Calculated properties

LDA predicts that Ca2BiI in P3m1 (remark: doubtful) has a hole mass (harmonic mean over directions) of 0.689 m_e.

r²SCAN gives orthorhombic CuFr4Br3 in Cmmm (remark: doubtful) a hole mass (harmonic mean over directions) of 1.884 m_e.

r²SCAN gives CaNb2O6 in P4/mmm (remark: doubtful) a hole mass (harmonic mean over directions) of 1.490 m_e.

optB88-vdW predicts that scheelite-type WBaO4 (shear strain of +2.25% between the [001] and [110] directions) (remark: doubtful) has a hole mass (harmonic mean over directions) of 3.220 m_e.